## hydrogen solute at the Σ11[1-10](113) symmetrical tilt grain boundary in face-centered cubic aluminum, 1 solute atom per 0.93 nm²
r2SCAN results
remark: this method missed its lab check
segregation energy from an interstitial site in bulk Al (negative if bound) (most stable site): -0.24 eV